Experimentally, HfP2 (Pnma) has a density of 8.165 g/cm³ (X-ray). Calculations on hafnium diphosphide (Pnma) with r2SCAN meta-GGA yield a calculated density of 8.12 g/cm3, an energy above the convex hull of competing phases of 6 meV per atom, an E_coh per atom of 5.43 eV per atom and an electronic density of states at the Fermi level N(E_F) of 0.11 per eV per atom.